When N replacing O near the interface of an amorphous Al<sub>2</sub>O<sub>3</sub> layer on amorphous InGa<sub>3</sub>Zn<sub>2</sub>O<sub>8</sub> (6.3 Å into the amorphous InGa3Zn2O8 from interface 1, at a site bonded to 1 Ga + 2 In + 1 Zn, Fermi level at the VBM of amorphous InGa3Zn2O8, against N2 molecules and O2 molecules) is calculated with DFT (r2SCAN) (remark: one site in one model; includes a wider rearrangement of the stack; its depth differs with its charge; not checked against measurements), the formation energy, charge state +2 is 2.37 eV.